monoclinic LiCr2Te4 [C2/m] by r²SCAN → net magnetization 0.78 μB/atom
orthorhombic RaCr2VO6 [Cmc21] by r2SCAN+U → net magnetization 0.00 μB/atom
orthorhombic Hf2TiPt3Zn3 [Cmcm] by PBEsol → net magnetization 0.00 μB/atom
Ba2InNbO6 [Fm-3m] by r²SCAN → net magnetization 0.00 μB/atom
Al2Ge2S7 [Pmn21] by r²SCAN → net magnetization 0.00 μB/atom
tetragonal Zn3BeAl8O16 [P-4m2] by r²SCAN → net magnetization 0.00 μB/atom
MgZn3Si3As6Se [R3] by r2SCANh → net magnetization 0.00 μB/atom
tetragonal BeSiSb2 [I-42d] by r²SCAN → net magnetization 0.00 μB/atom